Calculated properties

We ran r²SCAN on r²SCAN+rVV10 geometries on a surface Mo atom (bonded to H and 10 Mo, and to C of the adsorbate; level with the adsorbate-free surface's top heavy atom; one of 2 alike) beside reacted SiMe3F (split into C2H6FSi (on Mo) and CH3 (on Mo)) on Mo(110) (clean surface) (coverage 0.89 per nm²) (remark: other products may be lower) and found that its Bader charge of Mo (ground state) is 0.12 e and its Bader charge of Mo (with the core hole, counting its charge) is -0.32 e.